DFT results

compound & space group & theory & E$_f$ [eV/atom] & expt. \\
\hline
hexagonal Mn$_3$VTiZr & P6$_3$mc & DFT-PBEsol & -0.2 & - \\
rhombohedral NiMg$_3$Sb & R3m & r2SCAN+rVV10 & -0.2 & - \\
monoclinic Cu$_6$Mn$_5$Ti$_{13}$O$_4$ & C2/m & DFT-r2SCAN & -0.9 & - \\
monoclinic MoZn$_2$O$_5$ & P2$_1$/c & DFT-r2SCAN & -1.8 & - \\
monoclinic WIr$_2$O$_7$ & P2$_1$/c & r2SCAN+rVV10 & -1.4 & - \\
monoclinic Ru$_3$Ta$_2$ & C2/m & DFT-r2SCAN & -0.4 & - \\
monoclinic V$_2$O$_5$ & C2/m & r2SCAN+rVV10 & -2.5 & V2O5 (Pmmn): formation enthalpy = -1561.5 kJ/mol \\
monoclinic Al$_2$SeF$_4$ & P2$_1$ & r2SCAN+rVV10 & -3.2 & - \\
hexagonal MgBe$_4$C$_2$HF & P6$_3$mc & DFT-r2SCAN & -0.6 & - \\
monoclinic IrNdPbNaO$_6$ & P2$_1$ & DFT-r2SCAN & -1.8 & - \\
Sn2BiF & P4/nmm & r2SCAN+rVV10 & -0.7 & - \\
Mg3MoN4 & C2/m & DFT-r2SCAN & -0.9 & - \\